Simulation summary

HSE06-D3(BJ)//r²SCAN+rVV10 run on (01-12) face of α-AlF3 after addition of one AlF3 formula unit, ligand transfer F* + Zn(acac)2 → acac* + ZnF(acac), which hands acac to the added Al atom (originally bonded to 5 F), 1.92 nm^2 surface supercell (remark: r2SCAN+rVV10 missed its lab check on barriers; a higher saddle may lie on the way; a lower path may exist; a more strongly bound state lies off this path; the barrier may be largely the molecule's release from another site; the product has a lower form; the products lie above the transition state; the saddle covers only part of the step) finished: overall activation energy with desorption included, taken as the largest climb from any state to a later one = 2.44 eV
RPBE//r²SCAN+rVV10 run on wurtzite-phase ZnO(0001) ALD starting surface with 5.6 bridging hydroxyls (OH) per nm², reaction O-H* + Ta(NMe2)5 → O-Ta(NMe2)4* + HNMe2 (first ligand exchange), periodic surface cell, 1.08 nm² (remark: r2SCAN+rVV10 missed its lab check on barriers; the path ends above the lowest product, and the step's own rise may be far lower; the polar slab has an unscreened field) finished: overall reaction barrier, maximum energy rise from any state to a subsequent state, including product desorption = 1.37 eV